{"compound": "SrGe4Se5", "space_group": "Immm", "method": "OFR2", "CBM effective mass [mₑ]": 0.14}
{"compound": "Sn₂ZnHgP₄", "space_group": "I-4", "method": "HSEsol", "CBM effective mass [mₑ]": 0.07}